- bare Ir(111), band of the antisymmetric C-H stretch of CH2 bonded to C and Zn (mixed with the antisymmetric C-H stretch of CH3 bonded to C; one mode per cell) at the reacting site before the step ZnEt* → Zn* + Et* (earlier: ZnEt2 dissociates at its bond to Et), 1.0 nm² cell: DFT (PBEsol) d_avg of the bonds involved in the stretching mode 1.105 Å